{"compound": "the gas-phase reaction SeHMe → SeH + Me", "method": "a collision-limit estimate on r2SCAN-D4//PBE0-D3(BJ)", "remark": "not checked against measurements", "upper bound on log10(k∞/s⁻¹) at 200 °C": -10.3, "upper bound on log10(k∞/s⁻¹) at 300 °C": -5.6, "upper bound on log10(k∞/s⁻¹) at 400 °C": -2.2}
{"compound": "reaction Ru(EtCp)(dmpd)* + O* → Ru(CH3C(CH)CHC(CH2)CH3)(EtCp)* + OH* on Ru(0001)", "system": "dmpd: 2,4-dimethylpentadienyl", "method": "rev-vdW-DF2", "remark": "this method puts whole depositions too far uphill; an adsorbed state has a lower form, perhaps behind a barrier", "reaction energy with each species adsorbed separately [eV]": -2.22}
{"compound": "alpha-aluminium oxide", "space_group": "R-3c, No. 167", "system": "C–vacancy defect pair (CAl–VAl), charge -2, atom: O with 1 C at 1.29 Å and 2 Al at 1.97 to 2.01 Å, 1.3 Å from the defect", "method": "r2SCAN ΔSCF", "remark": "such values missed their lab check", "ΔBE(O 1s) vs. defect-free bulk [eV]": 2.07, "initial-state O 1s binding-energy shift with respect to the pristine crystal [eV]": 1.99, "ΔEB(O 1s) due to final-state effects (vs. the pristine host) [eV]": 0.08}
{"compound": "RhF3 on Si-terminated MnP-type RhSi(011), axes b < a < c", "method": "detailed balance with unit sticking on optB88-vdW//rev-vdW-DF2", "remark": "the same calculation in rev-vdW-DF2 missed its lab check on binding energies", "desorption rate constant at 200 °C, log10(k/s⁻¹)": -36.7, "desorption rate constant at 300 °C, log10(k/s⁻¹)": -27.2, "desorption rate constant at 400 °C, log10(k/s⁻¹)": -20.6}